At the r2SCAN meta-GGA level, ZnPdIr$_2$Sc$_4$ (R$\bar{3}$m) shows an interband ε2 (3 eV) of 7.9 and an interband ε2 (5 eV) of 14.
According to r2SCAN meta-GGA, Ru2GaAl (Fm-3m) has an interband ε2 (0.5 eV) of 29, an interband ε2 (0.75 eV) of 9.4, an interband ε2 (1 eV) of 4.1, an interband ε2 (1.25 eV) of 2.3, an interband ε2 (1.5 eV) of 1.5 and an interband ε2 (2 eV) of 2.9.
According to r2SCAN meta-GGA, Cu$_4$Ca$_4$Si$_3$ (Cmcm) has an interband ε2 (0.5 eV) of 47, an interband ε2 (0.75 eV) of 23, an interband ε2 (1 eV) of 22, an interband ε2 (1.25 eV) of 25, an interband ε2 (1.5 eV) of 20 and an interband ε2 (2 eV) of 18.
According to r2SCAN meta-GGA, CaRhB4 (Cmmm) has an interband ε2 (3 eV) of 14 and an interband ε2 (5 eV) of 6.7.
According to r2SCAN meta-GGA, CoNi2Cu (Pmmm) has an interband ε2 (3 eV) of 11 and an interband ε2 (5 eV) of 4.3.
According to r2SCAN meta-GGA, NpPd2Si2 (I4/mmm) has an interband ε2 (3 eV) of 8.3 and an interband ε2 (5 eV) of 8.7.
According to r2SCAN meta-GGA, Cu$_6$BaP$_2$ (P4/mmm) has an interband ε2 (3 eV) of 9.1 and an interband ε2 (5 eV) of 6.3.
At the r2SCAN meta-GGA level, MoPt3 (P4/mmm) shows an interband ε2 (3 eV) of 20 and an interband ε2 (5 eV) of 7.7.
According to r2SCAN meta-GGA, RhRuY (Imma) has an interband ε2 (0.5 eV) of 74, an interband ε2 (0.75 eV) of 50, an interband ε2 (1 eV) of 43, an interband ε2 (1.25 eV) of 49, an interband ε2 (1.5 eV) of 45 and an interband ε2 (2 eV) of 30.
At the r²SCAN+rVV10 level, PbSn3Se4 (Cmmm) shows an interband ε2 (3 eV) of 22 and an interband ε2 (5 eV) of 4.1.
According to r2SCAN meta-GGA, AlNb$_4$Ti (P2$_1$/m) has an interband ε2 (0.5 eV) of 119, an interband ε2 (0.75 eV) of 77, an interband ε2 (1 eV) of 56, an interband ε2 (1.25 eV) of 43, an interband ε2 (1.5 eV) of 35 and an interband ε2 (2 eV) of 23.
According to r2SCAN meta-GGA, Ag$_7$Mg$_2$Ba$_3$ (R$\bar{3}$m) has an interband ε2 (0.5 eV) of 77, an interband ε2 (0.75 eV) of 62, an interband ε2 (1 eV) of 45, an interband ε2 (1.25 eV) of 35, an interband ε2 (1.5 eV) of 24 and an interband ε2 (2 eV) of 12.
At the r2SCAN meta-GGA level, Zr4TiBi (C2/c) shows an interband ε2 (0.5 eV) of 77, an interband ε2 (0.75 eV) of 57, an interband ε2 (1 eV) of 42, an interband ε2 (1.25 eV) of 34, an interband ε2 (1.5 eV) of 29 and an interband ε2 (2 eV) of 23.
According to r2SCAN meta-GGA, In$_3$AgCa$_3$Si$_2$ (P$\bar{6}$2m) has an interband ε2 (0.5 eV) of 8.6, an interband ε2 (0.75 eV) of 9.7, an interband ε2 (1 eV) of 23, an interband ε2 (1.25 eV) of 41, an interband ε2 (1.5 eV) of 29 and an interband ε2 (2 eV) of 33.
According to r2SCAN meta-GGA, PtNbTa (Fmm2) has an interband ε2 (0.5 eV) of 53, an interband ε2 (0.75 eV) of 45, an interband ε2 (1 eV) of 38, an interband ε2 (1.25 eV) of 32, an interband ε2 (1.5 eV) of 27 and an interband ε2 (2 eV) of 32.
According to r2SCAN meta-GGA, IrNiHf (P6$_3$/mmc) has an interband ε2 (3 eV) of 15 and an interband ε2 (5 eV) of 13.
At the r2SCAN meta-GGA level, Mg3NiPd2 (P4/mmm) shows an interband ε2 (3 eV) of 10 and an interband ε2 (5 eV) of 3.7.
According to r2SCAN meta-GGA, Al$_3$Au$_4$MgLa$_2$ (P$\bar{4}$m2) has an interband ε2 (3 eV) of 7.4 and an interband ε2 (5 eV) of 8.5.
According to r2SCAN meta-GGA, Al$_2$Au$_2$AgMgY$_3$ (Amm2) has an interband ε2 (3 eV) of 12 and an interband ε2 (5 eV) of 6.5.
At the r2SCAN meta-GGA level, RuCoZrSi$_2$ (I$\bar{4}$m2) shows an interband ε2 (3 eV) of 12 and an interband ε2 (5 eV) of 10.
According to r2SCAN meta-GGA, SrMnNiP2 (I-4m2) has an interband ε2 (3 eV) of 7.0 and an interband ε2 (5 eV) of 7.4.
According to r²SCAN+rVV10, PtIrSr$_6$ (Amm2) has an interband ε2 (0.5 eV) of 43, an interband ε2 (0.75 eV) of 31, an interband ε2 (1 eV) of 25, an interband ε2 (1.25 eV) of 20, an interband ε2 (1.5 eV) of 14 and an interband ε2 (2 eV) of 11.
According to r2SCAN meta-GGA, Sr2RhCu3Sb4 (P-4m2) has an interband ε2 (0.5 eV) of 98, an interband ε2 (0.75 eV) of 51, an interband ε2 (1 eV) of 27, an interband ε2 (1.25 eV) of 14, an interband ε2 (1.5 eV) of 9.0 and an interband ε2 (2 eV) of 7.2.
At the r²SCAN+rVV10 level, Bi$_2$Sc (I4/mmm) shows an interband ε2 (0.5 eV) of 36, an interband ε2 (0.75 eV) of 63, an interband ε2 (1 eV) of 56, an interband ε2 (1.25 eV) of 33, an interband ε2 (1.5 eV) of 27 and an interband ε2 (2 eV) of 20.
According to r2SCAN meta-GGA, SnYbLa (I4/mmm) has an interband ε2 (3 eV) of 10 and an interband ε2 (5 eV) of 6.0.
At the r2SCAN meta-GGA level, Ni2PrGe2 (I4/mmm, #139) shows an interband ε2 (0.5 eV) of 54, an interband ε2 (0.75 eV) of 26, an interband ε2 (1 eV) of 15, an interband ε2 (1.25 eV) of 11, an interband ε2 (1.5 eV) of 10 and an interband ε2 (2 eV) of 9.2.
According to r2SCAN meta-GGA, MoTiAs (P$\bar{6}$2m) has an interband ε2 (3 eV) of 24 and an interband ε2 (5 eV) of 8.4.
According to r2SCAN meta-GGA, PrMo6Se8 (R-3) has an interband ε2 (0.5 eV) of 7.1, an interband ε2 (0.75 eV) of 4.0, an interband ε2 (1 eV) of 2.5, an interband ε2 (1.25 eV) of 3.9, an interband ε2 (1.5 eV) of 4.5 and an interband ε2 (2 eV) of 11.
At the r2SCAN meta-GGA level, TaMo2 (P-3m1) shows an interband ε2 (3 eV) of 20 and an interband ε2 (5 eV) of 20.
According to r2SCAN meta-GGA, NiPt3Al2 (Cmmm) has an interband ε2 (3 eV) of 12 and an interband ε2 (5 eV) of 6.9.
At the r2SCAN meta-GGA level, BiMg$_5$ (R32) shows an interband ε2 (3 eV) of 6.5 and an interband ε2 (5 eV) of 1.7.
According to r2SCAN meta-GGA, RuLa$_2$Ge (P2$_1$/m) has an interband ε2 (3 eV) of 16 and an interband ε2 (5 eV) of 7.2.